DFT results

TiNbMoGe in P4mm by r²SCAN → ab-plane ρ × λ 10.74 10⁻¹⁶ Ω m², (ρλ)_c 15.92 10⁻¹⁶ Ω m²
AuB in I4/mmm by BEEF-vdW → ab-plane ρ × λ 8.055 10⁻¹⁶ Ω m², (ρλ)_c 22.36 10⁻¹⁶ Ω m²